When Zr4W2GaB10 (P-6m2) is calculated with DFT-r2SCAN, the ρ_calc is 8.35 g/cm^3, the atomization energy per atom is 6.87 eV/atom and the DOS at the Fermi level is 0.23 per eV per atom.

When P-6m2 GaSe(0001) on R-3m Ba3V2O8(0001) is calculated with r2SCAN+rVV10, the interfacial work of separation is 0.239 J m⁻², the minimum distance across the interface d_min is 3.50 Å and the interfacial dipole energy is 0.304 eV.

When a face-centered cubic Pt (100)/cubic InAs (100) stack is calculated with r2SCAN+rVV10 (remark: this method failed a lab check: work of separation), the interfacial work of separation is 3.61 J m⁻².

When the PPd4 (021) surface (Cmmm) is calculated with DFT-r2SCAN, the vacuum work function is 4.80 eV.

When scheelite HfGeO4 (112) covered by cubic BaF2 (110) is calculated with r2SCAN+rVV10 with HSE06 band edges, the valence band lineup (BaF2 measured from HfGeO4) is -1.58 eV and the conduction band lineup (BaF2 measured from HfGeO4) is 1.01 eV.

When a Ge/SiGe (Ge fraction 0.375) heterostructure (substrate: Ge(110)) is calculated with HSE06+SOC, the conduction band lineup (Si0.625Ge0.375 measured from Ge) is -0.224 eV, the valence band lineup (Ge measured from Si0.625Ge0.375) is 0.376 eV, the theoretical Eg(Ge) is 0.716 eV and the theoretical Eg(Si0.625Ge0.375) is 0.867 eV.

When Fm-3m Mg2Si(111) on Fd-3m Si(111) is calculated with r2SCAN+rVV10 with HSE06 band edges, the valence band lineup (Mg2Si measured from Si) is 0.118 eV and the conduction band lineup (Mg2Si measured from Si) is -0.460 eV. Experimentally, Mg2Si on Si has a Schottky barrier for electrons of 0.52 eV (n-type, annealed contact).

When a cubic ZnTe (110)/monoclinic As2Te3 (201) stack is calculated with r2SCAN+rVV10, the interfacial work of separation is 0.221 J m⁻², the minimum distance across the interface d_min is 2.84 Å and the interfacial dipole energy is 0.341 eV.

We ran r2SCAN+rVV10 on a cubic NaCl (100)/cubic RbF (100) stack, fit 2 and found that its interfacial work of separation is 0.199 J m⁻², its minimum distance across the interface d_min is 2.24 Å and its interfacial dipole energy is 0.935 eV.

We ran HSE06+SOC on GaAs0.0625Sb0.9375/AlAs on In0.8125Ga0.1875As0.3125P0.6875(001) and found that its conduction band lineup (AlAs measured from GaAs0.0625Sb0.9375) is -0.282 eV, its valence band lineup (GaAs0.0625Sb0.9375 measured from AlAs) is 1.29 eV, its theoretical Eg(GaAs0.0625Sb0.9375) is 0.667 eV and its theoretical Eg(AlAs) is 1.67 eV.

We ran r2SCAN+rVV10 on the 2D heterostructure Mo0.5W0.5Se2/HfS2 and found that its interlayer binding energy is 15.6 meV/Å², its interfacial distance is 3.43 Å and its interface dipole potential step is -0.0499 eV.

We ran r2SCAN+rVV10 on ClF2In3 (R3) and found that its E_f is -1.51 eV/atom.

When BeTe (001) contacted by Mg is calculated with r2SCAN with HSE06 band edges (remark: this method failed a lab check: a barrier's change between two contacts on one III–V crystal; this method failed a lab check: a barrier's change between two nitrides or other such compounds on Si or Ge), the electron Schottky barrier is 1.91 eV and the hole Schottky barrier is 0.503 eV.

When Al0.6875Ga0.3125N/GaN on GaN(0001) is calculated with HSE06+SOC, the conduction band lineup (GaN measured from Al0.6875Ga0.3125N) is -0.814 eV, the theoretical Eg(Al0.6875Ga0.3125N) is 4.45 eV and the theoretical Eg(GaN) is 3.22 eV.

We ran r2SCAN+rVV10 on a cubic LaH2 (110)/monoclinic Nb2O5 (100) stack and found that its minimum distance across the interface d_min is 2.31 Å and its interfacial dipole energy is -3.26 eV.

When an InAs/InAlAs (In fraction 0.5) heterostructure (substrate: InP(001)) is calculated with HSE06+SOC, the conduction band lineup (In0.5Al0.5As measured from InAs) is 0.694 eV, the valence band lineup (InAs measured from In0.5Al0.5As) is 0.417 eV, the theoretical Eg(InAs) is 0.319 eV and the theoretical Eg(In0.5Al0.5As) is 1.43 eV.

We ran r2SCAN+rVV10 on P-4m2 CdZnTe2(100) [zincblende (110)] on Cmc21 Sr2Nb2O7(010) and found that its interfacial work of separation is 0.269 J m⁻², its minimum distance across the interface d_min is 2.33 Å and its interfacial dipole energy is 0.225 eV.

We ran r2SCAN+rVV10 on Be2C2Si (P42/nmc) and found that its net magnetic moment μ is 0.00 Bohr magnetons per atom.

When a tetragonal AgInSe2 (110)/cubic CsF (110) stack is calculated with r2SCAN+rVV10, the interfacial work of separation is 0.618 J m⁻², the minimum distance across the interface d_min is 2.08 Å and the interfacial dipole energy is 2.20 eV.

We ran DFT-r2SCAN on B2TaW3 (Fmm2) and found that its E_f is -0.37 eV/atom.

We ran HSE06+SOC on In0.125Al0.75Ga0.125N/AlN on GaN(0001) and found that its conduction band lineup (AlN measured from In0.125Al0.75Ga0.125N) is 0.900 eV, its theoretical Eg(In0.125Al0.75Ga0.125N) is 4.08 eV and its theoretical Eg(AlN) is 5.08 eV.

When a cubic CdS (110)/cubic InP (110) stack is calculated with r2SCAN+rVV10, the interfacial work of separation is 1.39 J m⁻², the minimum distance across the interface d_min is 2.52 Å and the interfacial dipole energy is 0.196 eV.

When a trigonal SiTe2 (0001)/cubic ZnS (110) stack, fit 4 is calculated with r2SCAN+rVV10, the minimum distance across the interface d_min is 3.58 Å and the interfacial dipole energy is -0.110 eV.

When P41212 SiO2(100) on F-43m CdTe(100) is calculated with r2SCAN+rVV10 with HSE06 band edges, the valence band lineup (SiO2 measured from CdTe) is -4.05 eV and the conduction band lineup (SiO2 measured from CdTe) is 2.22 eV. When the interface of SiO2 with CdTe is measured, the valence band offset is 4.7 eV (CdTe's edge is the higher, (111) face).